Computed values

| Compound | Space group | System | Functional | Result |
|---|---|---|---|---|
| Nb2TaCN2 | #156 | Bi(Nb) (next to 6 N), 1 out of 8 | LDA | density of states within about 0.4 eV of the Fermi level 0.408 states/eV per atom |
| titanium chromium nitride Ti2CrN3 | #71 | - | LDA | density of states within about 0.4 eV of the Fermi level 0.402 states/eV per atom; spin polarisation near the Fermi level -6.19 %; largest spin moment on one atom 2.197 μB |
| Heusler CuAuZn2 | Fm-3m | - | GGA-PBE | density of states within about 0.4 eV of the Fermi level 0.247 states/eV per atom; Drude plasma energy (mean over directions) 9.054 eV; resistivity times mean free path, ρλ (mean over directions) 8.207 10⁻¹⁶ Ω m² |
| TiTaSi4 | C2 | Zr substituting for Ti, 1 in 5 | r²SCAN | density of states within about 0.4 eV of the Fermi level 0.379 states/eV per atom |
| PbSnSi4C5Ge | #8 | - | LAK | density of states within about 0.4 eV of the Fermi level 0.120 states/eV per atom |
| barium lead vanadium selenide BaPbV2Se6 | #187 | - | PW91 | density of states within about 0.4 eV of the Fermi level 0.696 states/eV per atom; spin polarisation near the Fermi level 59.27 %; largest spin moment on one atom 0.928 μB |
| Ni-Al compound NiAl2 | #164 | neutral V(Ni), supercell of 27 atoms | GGA-PBEsol | density of states within about 0.4 eV of the Fermi level 0.463 states/eV per atom |
| KLaTa2O6 | Cmmm | - | GGA-PBE | density of states within about 0.4 eV of the Fermi level 0.262 states/eV per atom |
| Ir-Ag-Cu-Al compound IrAgCuAl9 | #99 | neutral C(i), supercell of 24 atoms | GGA-PBE | density of states within about 0.4 eV of the Fermi level 0.338 states/eV per atom |
| HfTi2N3 | P-3m1 | neutral Ti-on-Hf antisite, 24-atom cell | GGA-PBE | density of states within about 0.4 eV of the Fermi level 0.402 states/eV per atom |
| Co-Cu compound Co2Cu3 | #166 | Ni(Co), 7.14% Ni doping | GGA-PBE | density of states within about 0.4 eV of the Fermi level 0.862 states/eV per atom; spin polarisation near the Fermi level -60.35 %; net spin moment of the cell 20.85 μB; largest spin moment on one atom 1.649 μB |
| MoReS2Te2 | Imm2 | - | rSCAN | density of states within about 0.4 eV of the Fermi level 0.382 states/eV per atom |